We ran r2SCAN+rVV10 on r2SCAN geometries on cleavage through a sheet of Ti on Si sites in the (111) plane of Si (Fd-3m) (1.95 Ti per nm² or 1 per 4 primitive cells of the plane, neutral cell, cut between atomic planes 2.36 Å apart) (remark: not checked against measurements) and found that its change in rigid work of separation per Ti atom relative to the pure crystal is -0.45 eV, its ideal cleavage strength (rigid separation, estimated at the opening where the r2SCAN stress peaks) is 21.0 GPa and its peak traction change Δσ_max/σ_max,0 relative to the pure crystal (estimated at the r²SCAN peak opening) is -7.5 %.